Formula  Case  Method  Remark  Result
non-crystalline Si3N4 with 4.3 surface NH2 and 4.3 surface NH per square nanometer  reaction N-H* + Hf(OtBu)4 → N-Hf(OtBu)3* + tBuOH (Hf(OtBu)4 = tetrakis(tert-butoxo)hafnium) at a full inhibitor layer of acetic acid (bound by AcOH + NH2* → C2H3O2* + NH3; 4.3 per nm²), less one molecule per cell,, lateral cell area: 1.16 nm²  ωB97M-V//r2SCAN+rVV10  not checked against measurements; crowded by its periodic images; its edge-sharing tetrahedra may be unusually reactive; one patch of a glass that a learned potential made; the slab has a lower form  activation barrier from the adsorbed state 2.10 eV
Si(100)-(2×1) surface with every surface dimer terminated by one F per atom  etch step (*Si)SiF3 + *Ge-F → *Si + *Ge + SiF4(g) (SiF4 leaving, with a neighbour's F; once the site has reacted with 2 F2; Ge in place of one of the site's Si neighbours), lateral cell area of 1.18 nm²  RPBE//r2SCAN+rVV10  r2SCAN+rVV10 missed its lab check on barriers  activation energy Ea 0.50 eV; reverse barrier height referenced to the adsorbed products 1.46 eV